Simulation summary

crystal & symmetry & functional & DOS(E$_F$) [per eV per atom] \\
\hline
La$_2$CuSnS$_5$ & Cmc2$_1$ & r2SCAN & 0.29 \\